r2SCAN gives AlRu2Nb in Pm-3m a density of states within about 0.4 eV of the Fermi level of 0.283 states/eV per atom and an energy relative to the Fm-3m order of 81.56 meV/atom.
r2SCAN predicts that In2Cd2AuRu in P4/mmm (remark: doubtful) has a density of states within about 0.4 eV of the Fermi level of 0.498 states/eV per atom.